Simulation summary

Compound & Symmetry & Case & Functional & Remark & Result \\
\hline
α-quartz silicon(IV) oxide & P3$_{2}$21, #154 & substitutional selenium impurity at the oxygen site, net magnetization 1 μB (q = +1), 0 μB (q = 0) & HSE & such barriers missed their lab check, and real ones can be far lower & classical capture barrier from the configuration-coordinate curves (hole capture at charge 0) 0.35 eV; Marcus capture barrier (hole capture at charge 0) 0.30 eV \\
amorphous InGaZnO$_{4}$ with a low mass density of 4.75 g cm⁻³ & - & O atom (bonded to 1 In and 3 Zn at 1.90 to 2.15 Å), quenched, defect-free, sample ID 2 & LAK on r²SCAN geometries & such values missed their lab check; a learned potential made the glass & quadrupole coupling C_Q of ¹⁷O 1.18 MHz \\
pristine Ru(0001) & - & C atom (in C9H15Pt; bonded to 2 H and C, and to Ru of the surface) of the adsorbed product of the step Pt(MeCp)Me3 → C9H15Pt* + H* (Pt(MeCp)Me3 dissociates at a C-H bond of the ring's methyl), θ = 0.99 nm⁻² & r²SCAN ΔSCF on r²SCAN+rVV10 geometries & not checked against measurements; the product may have lower forms & core-level C 1s binding-energy shift (relative to C bonded to 3 H and C in gaseous Pt(MeCp)Me3, after adding the adsorbate-free surface's work function) -2.06 eV; initial-state part of the C 1s shift (relative to C bonded to 3 H and C in gaseous Pt(MeCp)Me3, after adding the adsorbate-free surface's work function) 1.11 eV; final-state (screening) part of the C 1s shift (relative to C bonded to 3 H and C in gaseous Pt(MeCp)Me3, after adding the adsorbate-free surface's work function) -3.17 eV \\
unsupported 5-cation-layer HfO$_{2}$ (111) slab cleaved from the centrosymmetric orthorhombic Pbcn phase & - & orientation referred to a 4.9 Å × 5.7 Å × 5.2 Å cell, in-plane strain ε$_{xx}$ = ε$_{yy}$ = +3%, uncovered faces & r²SCAN+rVV10 & not checked against measurements & mean bond length in cation layer 1 (counted from the surface, mean of both faces) 2.052 Å; mean bond length in cation layer 2 (counted from the surface, mean of both faces) 2.097 Å; mean bond length in cation layer 3 (counted from the surface, mean of both faces) 2.097 Å \\
hydroxyl-terminated α-Al$_{2}$O$_{3}$(0001), 15.3 bridging OH per nm² & - & reaction OH* + CF3COOH → O2CCF3* + H2O (surface group's replacement), cell cross-section 1.37 nm² parallel to the surface & ωB97M-V//r²SCAN+rVV10 & not checked against measurements & reaction energy (from the separated reactants to the separated products) -0.33 eV \\